Calculated properties

formula & symmetry & case & functional & remark & result \\
\hline
Pd$_3$V & #194 & substitutional In impurity at the Pd site, sublattice concentration 1/18 & hybrid DFT (HSE06) & - & total spin magnetic moment of the cell 12.54 Bohr magnetons \\
Zn$_2$Ag$_4$Ca & #139 & (1 0 1) face, 12.5 Å thick film & hybrid DFT (HSE06) & doubtful: it includes the strain energy of another functional's geometry & surface energy γ 0.9 J m⁻² \\
TiMo11 & Cmmm & - & MACE-MPA-0 (machine-learned potential) & without LO-TO splitting & ω$_{max}$(Γ) 275 1/cm \\
GaMnMg$_2$N$_4$ & #31 & neutral Ga-on-Mn antisite defect, 32-atom simulation cell, with respect to the elemental phases & OFR2 & doubtful: it includes the strain energy of another functional's geometry & formation energy 1.1 eV \\